Simulation summary

According to SevenNet-0 (machine-learned potential), Cd2TaNbO7 [Cm] has an isotropic aggregate V_S of 1.989 km/s and a θ_D^el of 264.0 K.

According to DFT-r2SCAN, CdZnMg2S4 [Cm, no. 8] has an isotropic aggregate V_S of 2.612 km/s and a θ_D^el of 309.6 K.

At the PET-OMat-S (machine-learned potential) level, CdZn3Ca8Si4 [Pm-3m, no. 221] shows an isotropic aggregate V_S of 3.002 km/s and a θ_D^el of 340.9 K.

According to SevenNet-l3i5 (machine-learned potential), HfZr2Co [Cmc21] has an isotropic aggregate V_S of 1.535 km/s and a θ_D^el of 191.6 K.

According to MACE-MPA-0 (machine-learned potential), CdZn2HgSTe3 [Amm2] has an isotropic aggregate V_S of 1.696 km/s and a θ_D^el of 181.1 K.

At the DFT-PBEsol level, Hg2Cd2MgS5 [Imm2, no. 44] shows an isotropic aggregate V_S of 1.754 km/s and a θ_D^el of 202.7 K.

At the rigid-ion Morse (force field) level, SnTiZr2O8 [C222, no. 21] shows an isotropic aggregate V_S of 3.813 km/s and a θ_D^el of 537.0 K.

At the DFT-PBEsol level, VZr2C [P63/mmc, no. 194] shows an isotropic aggregate V_S of 2.469 km/s and a θ_D^el of 329.4 K.

At the MACE-MPA-0 (machine-learned potential) level, TaV5CrGa [Pmm2] shows an isotropic aggregate V_S of 2.750 km/s and a θ_D^el of 379.9 K.

At the DFT-r2SCAN level, ZnBeTeS [Cm, no. 8] shows an isotropic aggregate V_S of 2.866 km/s and a θ_D^el of 344.3 K.

According to PET-OMAD-S (machine-learned potential), InScLi2Te4 [Fdd2, no. 43] has an isotropic aggregate V_S of 1.849 km/s and a θ_D^el of 208.6 K.

According to MACE-MPA-0 (machine-learned potential), La2Ti3MnB4 [C222] has an isotropic aggregate V_S of 2.333 km/s and a θ_D^el of 310.3 K.

According to PET-OMat-S (machine-learned potential), CdK2GeSe3S [Cm, no. 8] has an isotropic aggregate V_S of 1.613 km/s and a θ_D^el of 175.5 K.

According to PET-OMat-S (machine-learned potential), Nb4TaHfB8 [C2/m, no. 12] has an isotropic aggregate V_S of 4.725 km/s and a θ_D^el of 704.5 K.

At the PET-MAD-S 1.6 (machine-learned potential) level, SnPbCd8Se2Te8 [Cmmm] shows an isotropic aggregate V_S of 1.858 km/s and a θ_D^el of 202.7 K.

According to PET-MAD-S 1.6 (machine-learned potential), Sn3Ba8GeP8 [P1, no. 1] has an isotropic aggregate V_S of 2.073 km/s and a θ_D^el of 217.5 K.